Calculated properties

compound & space group & system & theory & remark & result \\
\hline
BaCuTeF & P4/nmm & electrons & r2SCAN+SOC & - & S at carrier concentration 1e+18 cm⁻³ and T = 600 K -478 μV K⁻¹; S at carrier concentration 1e+19 cm⁻³ and T = 600 K -283 μV K⁻¹; S at carrier concentration 1e+20 cm⁻³ and T = 600 K -112 μV K⁻¹ \\
InAl(BO3)2 & R-3 & electrons & r2SCAN+SOC & - & S at carrier concentration 1e+18 cm⁻³ and T = 600 K -527 μV K⁻¹; S at carrier concentration 1e+19 cm⁻³ and T = 600 K -331 μV K⁻¹; S at carrier concentration 1e+20 cm⁻³ and T = 600 K -150 μV K⁻¹; S at carrier concentration 1e+21 cm⁻³ and T = 600 K -42 μV K⁻¹ \\
K2NiF4-type Ca₂GeO₄ & - & holes & r2SCAN+SOC & - & S at carrier concentration 1e+18 cm⁻³ and T = 600 K 721 μV K⁻¹; S at carrier concentration 1e+19 cm⁻³ and T = 600 K 523 μV K⁻¹; S at carrier concentration 1e+20 cm⁻³ and T = 600 K 327 μV K⁻¹; S at carrier concentration 1e+21 cm⁻³ and T = 600 K 146 μV K⁻¹ \\
MgHgSe₂ & Pmn2₁ & n-type conduction & HSE06+SOC & - & S at carrier concentration 1e+18 cm⁻³ and T = 600 K -333 μV K⁻¹; S at carrier concentration 1e+19 cm⁻³ and T = 600 K -154 μV K⁻¹; S at carrier concentration 1e+20 cm⁻³ and T = 600 K -49 μV K⁻¹ \\
La₂ScRhO₆ & P2₁/c & n-type conduction & r2SCAN+SOC & - & S at carrier concentration 1e+18 cm⁻³ and T = 600 K -745 μV K⁻¹; S at carrier concentration 1e+19 cm⁻³ and T = 600 K -547 μV K⁻¹; S at carrier concentration 1e+20 cm⁻³ and T = 600 K -350 μV K⁻¹; S at carrier concentration 1e+21 cm⁻³ and T = 600 K -163 μV K⁻¹ \\
Hf(AsO₄)F & C2/m & holes & HSE06+SOC & The holes are so heavy that they may hop rather than move in bands, which the calculation assumes & S at carrier concentration 1e+18 cm⁻³ and T = 600 K 838 μV K⁻¹; S at carrier concentration 1e+19 cm⁻³ and T = 600 K 640 μV K⁻¹; S at carrier concentration 1e+20 cm⁻³ and T = 600 K 441 μV K⁻¹; S at carrier concentration 1e+21 cm⁻³ and T = 600 K 243 μV K⁻¹ \\
BiInSeS₂ & P2₁/m & n-type conduction & HSE06+SOC & - & S at carrier concentration 1e+18 cm⁻³ and T = 600 K -506 μV K⁻¹; S at carrier concentration 1e+19 cm⁻³ and T = 600 K -312 μV K⁻¹; S at carrier concentration 1e+20 cm⁻³ and T = 600 K -145 μV K⁻¹; S at carrier concentration 1e+21 cm⁻³ and T = 600 K -30 μV K⁻¹ \\
CuSbS3 & R-3 & electrons & r2SCAN+SOC & The undoped crystal's own electrons and holes change the coefficient by 10 μV/K or more up to 10¹⁹ per cm³ at 600 K and up to 10²⁰ at 900 K, and the second set's often at heavier doping and lower temperature too. Those values hang on the gap, and on giving electrons and holes the same relaxation time. r2SCAN usually makes a gap too narrow. HSE06 gives these bands a gap of 0.86 eV & S at carrier concentration 1e+18 cm⁻³ and T = 600 K -167 μV K⁻¹; S at carrier concentration 1e+19 cm⁻³ and T = 600 K -251 μV K⁻¹; S at carrier concentration 1e+20 cm⁻³ and T = 600 K -143 μV K⁻¹; S at carrier concentration 1e+21 cm⁻³ and T = 600 K -42 μV K⁻¹ \\
Y₂MgPtO₆ & P2₁/c & n-type conduction & HSE06+SOC & - & S at carrier concentration 1e+18 cm⁻³ and T = 600 K -758 μV K⁻¹; S at carrier concentration 1e+19 cm⁻³ and T = 600 K -559 μV K⁻¹; S at carrier concentration 1e+20 cm⁻³ and T = 600 K -362 μV K⁻¹; S at carrier concentration 1e+21 cm⁻³ and T = 600 K -173 μV K⁻¹ \\
La₃AgO₆ & P2/m & n-type conduction & HSE06+SOC & - & S at carrier concentration 1e+18 cm⁻³ and T = 600 K -666 μV K⁻¹; S at carrier concentration 1e+19 cm⁻³ and T = 600 K -468 μV K⁻¹; S at carrier concentration 1e+20 cm⁻³ and T = 600 K -272 μV K⁻¹; S at carrier concentration 1e+21 cm⁻³ and T = 600 K -89 μV K⁻¹ \\
Hf₂TiNi₄Sb₄ & I4̄2m & holes & HSE06+SOC & - & S at carrier concentration 1e+18 cm⁻³ and T = 600 K 601 μV K⁻¹; S at carrier concentration 1e+19 cm⁻³ and T = 600 K 423 μV K⁻¹; S at carrier concentration 1e+20 cm⁻³ and T = 600 K 232 μV K⁻¹; S at carrier concentration 1e+21 cm⁻³ and T = 600 K 107 μV K⁻¹ \\
MgCdGe₂As₄ & I4̄ & n-type conduction & r2SCAN+SOC & - & S at carrier concentration 1e+18 cm⁻³ and T = 600 K -259 μV K⁻¹; S at carrier concentration 1e+19 cm⁻³ and T = 600 K -111 μV K⁻¹; S at carrier concentration 1e+20 cm⁻³ and T = 600 K -110 μV K⁻¹ \\
hexagonal BaTiO₃ & - & n-type conduction & HSE06+SOC & - & S at carrier concentration 1e+18 cm⁻³ and T = 600 K -550 μV K⁻¹; S at carrier concentration 1e+19 cm⁻³ and T = 600 K -354 μV K⁻¹; S at carrier concentration 1e+20 cm⁻³ and T = 600 K -180 μV K⁻¹; S at carrier concentration 1e+21 cm⁻³ and T = 600 K -122 μV K⁻¹ \\
CsCeCuS3 & Cmcm & holes & HSE06+SOC & - & S at carrier concentration 1e+18 cm⁻³ and T = 600 K 685 μV K⁻¹; S at carrier concentration 1e+19 cm⁻³ and T = 600 K 487 μV K⁻¹; S at carrier concentration 1e+20 cm⁻³ and T = 600 K 293 μV K⁻¹; S at carrier concentration 1e+21 cm⁻³ and T = 600 K 131 μV K⁻¹ \\
Ba₂Ca₂Sb₂S & I4/mmm & n-type conduction & r2SCAN+SOC & The undoped crystal's own electrons and holes change the coefficient by 10 μV/K or more up to 10¹⁸ per cm³ at 900 K, and the second set's often at heavier doping and lower temperature too. Those values hang on the gap, and on giving electrons and holes the same relaxation time. r2SCAN usually makes a gap too narrow. HSE06 gives these bands a gap of 0.88 eV & S at carrier concentration 1e+18 cm⁻³ and T = 600 K -450 μV K⁻¹; S at carrier concentration 1e+19 cm⁻³ and T = 600 K -259 μV K⁻¹; S at carrier concentration 1e+20 cm⁻³ and T = 600 K -103 μV K⁻¹ \\
Sr₄Al₆MoO₁₆ & I4̄m2 & n-type conduction & HSE06+SOC & The electrons are so heavy that they may hop rather than move in bands, which the calculation assumes & S at carrier concentration 1e+18 cm⁻³ and T = 600 K -727 μV K⁻¹; S at carrier concentration 1e+19 cm⁻³ and T = 600 K -529 μV K⁻¹; S at carrier concentration 1e+20 cm⁻³ and T = 600 K -330 μV K⁻¹; S at carrier concentration 1e+21 cm⁻³ and T = 600 K -123 μV K⁻¹ \\
cristobalite-type BPO₄ & I4̄ & holes & r2SCAN+SOC & - & S at carrier concentration 1e+18 cm⁻³ and T = 600 K 895 μV K⁻¹; S at carrier concentration 1e+19 cm⁻³ and T = 600 K 697 μV K⁻¹; S at carrier concentration 1e+20 cm⁻³ and T = 600 K 498 μV K⁻¹; S at carrier concentration 1e+21 cm⁻³ and T = 600 K 300 μV K⁻¹ \\
rutile PtO₂ & P4₂/mnm & n-type conduction & r2SCAN+SOC & The undoped crystal's own electrons and holes change the coefficient by 10 μV/K or more up to 10²¹ per cm³ at 300 K, up to 10²¹ at 600 K and up to 10²¹ at 900 K, and the second set's often at heavier doping and lower temperature too. Those values hang on the overlap, and on giving electrons and holes the same relaxation time. r2SCAN can close a real gap. HSE06 gives these bands a gap of 0.74 eV & S at carrier concentration 1e+18 cm⁻³ and T = 600 K -45 μV K⁻¹; S at carrier concentration 1e+19 cm⁻³ and T = 600 K -45 μV K⁻¹; S at carrier concentration 1e+20 cm⁻³ and T = 600 K -48 μV K⁻¹; S at carrier concentration 1e+21 cm⁻³ and T = 600 K -66 μV K⁻¹ \\
YAgCr₂O₈ & I4̄ & n-type conduction & HSE06+SOC & - & S at carrier concentration 1e+18 cm⁻³ and T = 600 K -670 μV K⁻¹; S at carrier concentration 1e+19 cm⁻³ and T = 600 K -471 μV K⁻¹; S at carrier concentration 1e+20 cm⁻³ and T = 600 K -275 μV K⁻¹; S at carrier concentration 1e+21 cm⁻³ and T = 600 K -98 μV K⁻¹ \\
AgHg₂AlS₄ & I4̄2m & holes & r2SCAN+SOC & The undoped crystal's own electrons and holes change the coefficient by 10 μV/K or more up to 10¹⁹ per cm³ at 900 K, and the second set's often at heavier doping and lower temperature too. Those values, of which some even have their sign reversed, hang on the gap, and on giving electrons and holes the same relaxation time. r2SCAN usually makes a gap too narrow. HSE06 gives these bands a gap of 1.55 eV & S at carrier concentration 1e+18 cm⁻³ and T = 600 K 774 μV K⁻¹; S at carrier concentration 1e+19 cm⁻³ and T = 600 K 582 μV K⁻¹; S at carrier concentration 1e+20 cm⁻³ and T = 600 K 384 μV K⁻¹; S at carrier concentration 1e+21 cm⁻³ and T = 600 K 189 μV K⁻¹ \\
YScIn₂O₆ & R3 & n-type conduction & HSE06+SOC & - & S at carrier concentration 1e+18 cm⁻³ and T = 600 K -462 μV K⁻¹; S at carrier concentration 1e+19 cm⁻³ and T = 600 K -267 μV K⁻¹; S at carrier concentration 1e+20 cm⁻³ and T = 600 K -102 μV K⁻¹ \\
CaC₂ & I4/mmm & holes & r2SCAN+SOC & - & S at carrier concentration 1e+18 cm⁻³ and T = 600 K 729 μV K⁻¹; S at carrier concentration 1e+19 cm⁻³ and T = 600 K 530 μV K⁻¹; S at carrier concentration 1e+20 cm⁻³ and T = 600 K 333 μV K⁻¹; S at carrier concentration 1e+21 cm⁻³ and T = 600 K 145 μV K⁻¹ \\
K₂LiAlP₂ & Ibam & holes & HSE06+SOC & - & S at carrier concentration 1e+18 cm⁻³ and T = 600 K 682 μV K⁻¹; S at carrier concentration 1e+19 cm⁻³ and T = 600 K 483 μV K⁻¹; S at carrier concentration 1e+20 cm⁻³ and T = 600 K 286 μV K⁻¹; S at carrier concentration 1e+21 cm⁻³ and T = 600 K 109 μV K⁻¹ \\
Zr₂TiNi₄Sb₄ & I4̄2m & holes & r2SCAN+SOC & The undoped crystal's own electrons and holes change the coefficient by 10 μV/K or more up to 10¹⁸ per cm³ at 600 K and up to 10¹⁹ at 900 K, and the second set's often at heavier doping and lower temperature too. Those values, of which some even have their sign reversed, hang on the gap, and on giving electrons and holes the same relaxation time. HSE06 gives these bands a gap of 0.69 eV & S at carrier concentration 1e+18 cm⁻³ and T = 600 K 466 μV K⁻¹; S at carrier concentration 1e+19 cm⁻³ and T = 600 K 443 μV K⁻¹; S at carrier concentration 1e+20 cm⁻³ and T = 600 K 254 μV K⁻¹; S at carrier concentration 1e+21 cm⁻³ and T = 600 K 120 μV K⁻¹ \\